DFT results

At the DFT (LDA) level, RP-phase Sr$_{5}$Ti$_{4}$O$_{13}$ co-doped with 1 La at the Sr site and 1 Sc at the Ti site per 2 f.u. (minimum-energy arrangement found, unstressed, space group P1, Ruddlesden-Popper parent axes a ≤ b) (remark: not checked against measurements; includes local shifts around the defects) shows a mean Ti polar displacement along the a axis of 0.006 angstrom, an average polar shift of Ti in the b direction of 0.015 angstrom and a site-averaged Ti polar displacement δ$_{c}$ of 0.012 angstrom.
At the DFT (r2SCAN) level, WC (P-6m2, No. 187) (WC structure, sheared on the (11-20) plane in the [0001] direction, all other stresses zero) shows a shear-induced dilatation at 1.4% shear strain of 0.0 %, a shear-induced dilatation at 3.5% shear strain of 0.1 %, a shear-induced dilatation at 7% shear strain of 0.4 %, a shear-induced dilatation at 10.5% shear strain of 1.0 %, a shear-induced dilatation at 14% shear strain of 1.7 % and a shear-induced dilatation at 17.5% shear strain of 2.6 %.